{"formula": "KAg3Cd(CN)6", "sg": "No. 149", "xc": "r²SCAN", "abs(CQ) for N [MHz]": 3.35, "highest N NQR frequency [MHz]": 2.54}